Computed values

Compound  Space group  Functional  Resistivity times mean free path along worst axis [×10⁻¹⁶ Ω m²]
V$_{6}$RuIr  Amm2  DFT-r2SCAN  11.9